Computed values

B1 MgO with 5 substitutional Be on the Mg sublattice per 16-formula-unit supercell, one quasi-random realization, no residual stress by LDA (remark: not checked against measurements) -> formation energy from 0.687 MgO (rock salt) + 0.313 BeO (wurtzite) 340.2 meV per formula unit